DFT results

According to HSE06 hybrid DFT, F on O's site next to Fe on Ga's site in beta-Ga2O3 in C2/m (charge 0, spin 2, on the O site with 3 Ga at a mean 1.91 Å and the Ga site with 6 O at a mean 2.00 Å, about C1 symmetry, nucleus: O with 3 Ga at 1.86 to 2.01 Å and 1 Fe at 2.19 Å, 2.19 Å from the atom with the most spin, mean of 2 alike) has a principal ¹⁷O hyperfine value (smallest in size) of -7.30 MHz, a principal ¹⁷O hyperfine value (middle in size) of -7.69 MHz, a principal ¹⁷O hyperfine value (largest in size) of -12.7 MHz and a core-polarization part of the isotropic ¹⁷O hyperfine coupling of 1.00 MHz. According to HISS, Sb on Si's site next to a vacancy of Si in zinc-blende SiGe in F-43m (an ordered alloy, net spin 0 μB at charge +1 and 1 μB at charge 0) (remark: the same atoms are lower as another defect; a lower electronic state was found; the spin is unsure; from an extrapolated curve; such barriers missed their lab check, and real ones can be far lower) has a classical capture barrier from the configuration-coordinate curves (electron capture at charge +1) of 1.11 eV and a classical capture barrier from the configuration-coordinate curves (hole capture at charge 0) of 0.20 eV. According to HSE06 hybrid DFT, Cr on Ge's site in rutile GeO2 in P42/mnm (charge +1, spin 1/2, about D2h symmetry, nucleus: Ge with 6 O at 1.86 to 1.90 Å, 2.89 Å from the atom with the most spin, mean of 2 alike) has a quadrupole coupling eQVzz/h of ⁷³Ge of 14.6 MHz, a field-gradient asymmetry η of 0.23, a net spin on the atom (in its Voronoi cell) of 0.011 electrons, a net s spin on the atom (in its PAW sphere) of 0.007 electrons, a net p spin on the atom (in its PAW sphere) of 0.007 electrons and a net d spin on the atom (in its PAW sphere) of 0.001 electrons. At the DFT-LDA level, a bilayer of GaSe-type Ga2SSe (S-Ga-Ga-Se from the bottom) on ZrS2 in AbC AccA stacking (registry given bottom first, anions in caps, strained to a shared lattice constant a) (remark: not checked against measurements) shows an interlayer spacing between the facing atomic planes of 2.882 Å, an electrostatic potential step (vacuum above minus below) of 277.1 mV, an interlayer shear mode of rigid layers of 18.3 cm-1 and an interlayer breathing mode of rigid layers of 37.0 cm-1. At the LAK on r2SCAN+rVV10 geometries level, Sn-doped 2H-WSe₂ (P63/mmc) with 4.17% of W sites substituted (6.7×10²⁰ cm⁻³) (bulk layered structure, periodic neutral dopants, host r2SCAN+rVV10 lattice, Wyckoff site symmetry -6m2, SOC off) (remark: not checked against measurements; another form is close in energy, and other methods may prefer it; the valence band edge is ill-defined) shows a shift on doping of the lowest level into which the valence band edge splits (minority spin) of -0.221 eV, a spectral weight of the lowest level into which the valence band edge splits (minority spin) of 56 %, a shift on doping of the second-lowest level into which the valence band edge splits (minority spin) of 0.137 eV and a spectral weight of the second-lowest level into which the valence band edge splits (minority spin) of 31 %. At the B2GP-PLYP-D3(BJ)//ωB97X-D3(BJ) level, the gas-phase dissociative electron attachment e⁻ + Cr(CO)4(CNMe) → Cr(CO)4⁻ + CNMe (CNMe: methyl isocyanide) (remark: not checked against measurements; spin-contaminated) shows a thermochemical threshold energy at 0 K of 0.38 eV. At the DFT (PBEsol) level, diffusion of the pair of substitutional Cl and a vacancy on N sites along the (11-21) twin boundary in WC-type TaN (remark: not checked against measurements; not relaxed in its magnetic state) shows a migration barrier in the easiest direction minus the bulk's of 0.19 eV and a migration barrier in the easiest direction minus the bulk's, plus the segregation energy of -3.83 eV. At the LC-ωPBE-D3(BJ)/SMD//B3LYP-D4 with no outer waters and a literature proton hydration energy level, aqueous [Sn(C₆H₆O₇)(OH)₂(H₂O)₂] + 2 e⁻ ⇌ [Sn(C₆H₄O₇)(H₂O)]²⁻ + 3 H₂O (ligand, in any protonation state: citrate) (remark: the same calculation in ωB97M-V/SMD missed its lab check; the method's mean absolute error on like measurements is 0.44 V) shows a standard reduction potential vs SHE of -0.03 V. At the HSE06 hybrid DFT level, a Zn–H defect pair (Zn(Al)–Hᵢ) in corundum (Al₂O₃) (most stable configuration of each charge state) (remark: not checked against measurements) shows a transition level above valence band (+1/0) of 0.56 eV, a pressure coefficient of the transition level's height above the valence band (+1/0) of -9 meV/GPa and a pressure coefficient of the transition level's depth below the conduction band (+1/0) of 60 meV/GPa. At the harmonic transition-state theory on r2SCAN+rVV10//rev-vdW-DF2 level, CHCHCCHCC(ads) → CCHCC(ads) + C₂H₂(ads) on Ir(100) (remark: the same calculation in rev-vdW-DF2 missed its lab check on barriers) shows a log10 of the forward rate constant in s⁻¹ (200 °C) of -0.4, a log10 of the forward rate constant in s⁻¹ (300 °C) of 2.0, a log10 of the forward rate constant in s⁻¹ (400 °C) of 3.6 and a log10 of the backward rate constant in s⁻¹ (300 °C, per site at unit coverages) of 1.6. At the r2SCAN meta-GGA level, F trapped at a vacancy of Al in Ni2Al3 in P-3m1 (the lowest of the inequivalent Al sites, F next to 2 Al, one Ni atom moved from its own site to a site of Al) (remark: rough, from a coarse k-mesh) shows a relaxation volume of 0.8 Å³. According to r2SCAN+rVV10 on rev-vdW-DF2 geometries, an ordered monolayer of the thiol C4H10S (R-SH → RS* + H*, R = butyl, H* on a surface anion) on bare tetragonal SrTiO3(001), TiO2-ended (areal density 3.3 nm⁻², 1-molecule supercell) (remark: not checked against measurements) has a reaction energy per molecule (from the uncoated surface and the gas, negative if favourable) of -1.47 eV. According to r2SCAN+rVV10, the etch step *Ga + *AsH + HF(g) + NH3(g) → *Ga-F + *AsH-H + NH3(g) (HF splitting its H-F bond over Ga and AsH, with NH3 as the proton's relay) on GaAs(100)-(2×2) terminated by As dimers each carrying one H (periodic surface cell, 1.28 nm² in area) has a zero-point correction to the co-adsorption energy of both molecules before reaction of 0.14 eV and a zero-point correction to the reaction energy (from the separated reactants to the separated products) of -0.03 eV. According to HISS, interstitial C near the interface of SiO2 on the polar faces of 4H-SiC (model 3) (3.6 Å into the 4H-SiC from interface 2, the C face, (000-1), of 4H-SiC against SiO2, bonded to 1 C + 3 Si at charge +2, bonded to 1 C + 3 Si at charge -2, Fermi level at the VBM of 4H-SiC, against graphite) (remark: one site in one model; includes a wider rearrangement of the stack; its depth differs with its charge; not checked against measurements) has a formation energy (charge -1) of 8.07 eV. At the LAK on r2SCAN geometries level, a Ga atom (with a share of the trapped electrons; neighbours O at 1.88, 1.88 and 1.91 Å; nearest metal In at 2.58 Å; 3.11 Å from the defect) at an O vacancy holding one H (charge -1; as H on metal; the missing O was bonded to 3 In; nearest metals In at 1.8 Å, In at 2.3 Å, In at 2.5 Å, Zn at 2.9 Å and Ga at 3.0 Å) in amorphous In-Ga-Zn oxide (In:Ga:Zn = 2:3:1) (remark: such values missed their lab check; a learned potential made the glass; metals trap two of the electrons, and in HSE06 such forms are almost never as stable as charge +1) shows a quadrupole coupling C_Q of ⁷¹Ga of 9.5 MHz and a field-gradient asymmetry η of 0.84. At the HISS + one-dimensional multiphonon theory with HSE06 coupling level, an As-on-Zr substitution (As(Zr)) in baddeleyite (ZrO₂) (total magnetic moment 1 μB for q = -2 and 0 μB for q = -3) (remark: one charge is never the lowest (negative U); the same atoms are lower as another defect; a lower electronic state was found; such values missed their lab check badly, and real capture can be far faster) shows a direct multiphonon capture cross-section at 300 K (electron capture at charge -2) of 2.3e-19 cm². At the r2SCAN meta-GGA level, an In atom (bonded to 6 O; 3.93 Å from the defect) at an O vacancy holding one H (charge +1; as H on metal; the missing O was bonded to 2 In and 2 Zn; nearest metals Zn at 2.0 Å, In at 2.1 Å, Zn at 2.1 Å, In at 2.5 Å and Zn at 2.9 Å) in amorphous ternary oxide containing indium and zinc in a mole ratio of 1 to 2 (remark: not checked against measurements; a learned potential made the glass; without the cell's charged background, about 0.2 eV higher per unit of positive charge; with the core hole its sign may differ) shows an initial-state In 1s binding-energy shift (relative to its element's mean in the defect-free film) of -0.14 eV and an initial-state In 1s binding-energy shift (relative to the same atom without the defect) of -0.01 eV. According to r2SCAN+rVV10, Ba-doped tetragonal (P42/nmc) Hf₀.₅Zr₀.₅O₂ with Ba on 6.25% of cation sites and compensating vacancies on 3.12% of O sites (on a (111) polar-phase template at 0% epitaxial strain, in its own energetically favored orientation, one Hf₁₅Zr₁₅Ba₂O₆₂ quasirandom configuration) (remark: the tetragonal cell is distorted, and is tetragonal only on average) has a mean Bader charge of Ba of 1.55 e, a mean Bader charge of Hf of 2.73 e, a mean Bader charge of Zr of 2.69 e and a mean Bader charge of O of -1.36 e. According to r2SCAN+rVV10//rev-vdW-DF2, CHC(O)CHC(O)O adsorbed on Rh(100) (remark: the same calculation in rev-vdW-DF2 missed its lab check) has a formation energy (against CH4(g), H2O(g) and H2(g)) of 4.94 eV. According to HISS, W on Hf's site next to interstitial H in monoclinic HfO2 in P21/c (net spin 0 μB at charge +3 and 1 μB at charge +2) (remark: the pair isn't bound at some charges; the host also self-traps holes; such barriers missed their lab check, and real ones can be far lower) has a classical capture barrier from the configuration-coordinate curves (hole capture at charge +2) of 1.12 eV and a Marcus capture barrier (hole capture at charge +2) of 0.95 eV. At the HSE06 on r2SCAN geometries level, an O atom (bonded to 1 Ga and 3 Zn; 2.59 Å from the defect) at an O vacancy holding one H (charge -1; as H on metal; the missing O was bonded to 1 In and 2 Zn; nearest metals Zn at 1.2 Å, In at 1.8 Å, Zn at 2.0 Å, Zn at 3.2 Å and Zn at 3.3 Å) in non-crystalline In–Ga–Zn oxide with [In]:[Ga]:[Zn] = 2:1:3 (remark: such values missed their lab check; a learned potential made the glass; it may ionize in a larger cell; metals trap two of the electrons, and in HSE06 such forms are almost never as stable as charge +1) shows a quadrupole coupling C_Q of ¹⁷O of -2.39 MHz. At the ωB97M-V/C-PCM//B3LYP-D4 level, the scission of the Si-N bond of SiF₃-N(SiH₃)₂ (a Si3N4 model cluster) by HF₂⁻ in aqueous solution (6 added explicit waters, c(etchant) = 1 mol/L, along the associative path) (remark: this method missed its lab check; no saddle was found, so a constrained structure stands in for it) shows a Gibbs energy of the first transition state relative to the separated reactants (Si-F forms, 25 °C) of 39.1 kJ/mol. At the HSE06 hybrid DFT level, a Ga vacancy near the Si₃N₄/Al₀.₂₅Ga₀.₇₅N interface, polar faces (IF 1, metal-face (0001) Al₀.₂₅Ga₀.₇₅N against Si₃N₄, depth 0.7 Å in Al₀.₂₅Ga₀.₇₅N, NN: 4 N) (remark: one site in one model) shows a net spin moment (charge state -2) of 1 μB, a shortest distance across the vacancy, N-N (charge state -2) of 3.19 Å and a largest Hirshfeld spin of one atom, on N (charge state -2) of 0.72 μB. According to DFT (PBEsol), an isolated Cr atom on a single MoSe₂ layer (remark: the same calculation in r2SCAN+rVV10 missed its lab check on barriers; a closer site of lower spin may have been missed) has a hopping diffusion barrier in the easiest direction of 0.296 eV.